formula; system; functional; remark; stable charge across the gap of amorphous InGaZnO4 [e]
O vacancy near the amorphous SiO2/amorphous InGaZnO4 interface; 4.1 Å into the amorphous SiO2 from interface 1, at a site bonded to 2 Si; HISS; "one site in one model; shallow levels aren't counted"; 2